{"compound": "bare Mo(110) surface", "system": "reaction SiMe3(NHSiMe3) → SiMe3* + NHSiMe3* (SiMe3(NHSiMe3) = hexamethyldisilazane), 1.12 nm² cell", "method": "optB88-vdW//r²SCAN+rVV10", "remark": "not checked against measurements", "reaction energy (from the separated reactants to the adsorbed products) [eV]": -2.11}
{"compound": "hydroxylated wurtzite ZnO(0001) surface with 5.6 OH per nm² in bridge sites", "system": "C atom (in C6H18N3Sn; bonded to 3 H and N; one of 6 alike) of the adsorbed product of the step O-H* + Sn(NMe2)4 → O-Sn(NMe2)3* + HNMe2, coverage 0.92 per nm²", "method": "r²SCAN on r²SCAN+rVV10 geometries", "remark": "the slab has an unscreened polarization field; the product may have lower forms", "Bader charge of C (ground state) [e]": 0.45, "Bader charge of C (with the core hole, counting its charge) [e]": -0.72, "adsorbate's gain of Bader electrons with the core hole (which overstates the charge transfer)": 0.19, "range of the initial-state C 1s shifts over the like atoms (highest less lowest) [eV]": 0.47}
{"compound": "4H-SiC", "space_group": "P6_3mc", "system": "Ni at an interstitial site, net spin 2 μB at charge +2 and 1 μB at charge +1, in a metastable form at charge +1", "method": "HISS", "remark": "such values missed their lab check", "relaxation energy (charge +2, from the geometry of charge +1) [eV]": 0.61, "Huang Rhys factor (charge +2, from the geometry of charge +1)": 16, "effective phonon energy (charge +2, along the +2/+1 configuration coordinate) [meV]": 35, "relaxation energy (charge +1, from the geometry of charge +2) [eV]": 0.53, "Huang Rhys factor (charge +1, from the geometry of charge +2)": 15, "effective phonon energy (charge +1, along the +2/+1 configuration coordinate) [meV]": 30}
{"compound": "α-quartz SiO2", "system": "pair made of a Sn substitutional on Si and an O vacancy, net spin 1 μB at charge -1 and 0 μB at charge -2", "method": "r²SCAN + one-dimensional multiphonon theory with HSE06 coupling", "remark": "the same atoms are lower as another defect; the repulsion is overstated; such values missed their lab check badly, and real capture can be far faster", "direct multiphonon capture cross-section at 300 K (electron capture at charge -1) [cm²]": 3.3e-22}
{"compound": "delta-YH2", "space_group": "Fm-3m", "system": "r2SCAN structure", "method": "r²SCAN + SOC", "mean Fermi velocity [×10⁵ m/s]": 6.93}
{"compound": "rutile GeO2", "space_group": "P4_2/mnm", "system": "pair made of a Ga substitutional on Ge and an O vacancy, charge +1, atom: O with 2 Ge at 1.79 to 1.99 Å and 1 Ga at 1.88 Å, 1.9 Å from the defect", "method": "DFT (r2SCAN)", "Bader charge of O (ground state) [e]": -1.27, "change in the Bader charge of O (from the perfect crystal) [e]": 0.02}
{"compound": "amorphous oxide with a metal composition of In:Ga:Zn = 1:1:2", "system": "O atom (bonded to 1 In, 1 Ga and 1 Zn; 2.76 Å from the defect) at interstitial H (charge +1; as a hydroxyl; nearest metals Zn at 2.5 Å, Zn at 2.6 Å, In at 2.7 Å, In at 2.8 Å and Ga at 2.9 Å)", "method": "LAK on r²SCAN geometries", "remark": "such values missed their lab check; a learned potential made the glass; includes a lasting rearrangement of the glass", "quadrupole coupling C_Q of ¹⁷O [MHz]": 3.70}
{"compound": "diamond cubic Si", "space_group": "Fd-3m", "system": "substitutional Fe dopant, charge -1, spin 5/2, about Td symmetry, nucleus: Si with 4 Si at 2.35 to 2.36 Å, 7.7 Å from the atom with the most spin, mean of 12 alike", "method": "r²SCAN on HSE06 geometries", "net spin on the atom (in its Voronoi cell) [electrons]": 0.008}